DFT results

Q: What does PBEsol ΔSCF on r2SCAN+rVV10 geometries give for a surface Hf atom (bonded to 6 O, and to O of the adsorbate; 1.8 Å below the adsorbate-free surface's top heavy atom; one of 2 alike) beside reacted MeSO3H (split into CH3O3S (on Hf) and H (on O)) on hydroxylated monoclinic HfO2 (-111) facet with 2.3 terminal OH and 2.3 μ-OH groups per nm² (surface coverage 0.76 nm⁻²) (remark: its lab check passed, but had no case like this; other products may be lower; less sure for a transition metal in a compound)?
A: The Hf 4f7/2 binding energy shift relative to the substrate peak is 0.13 eV.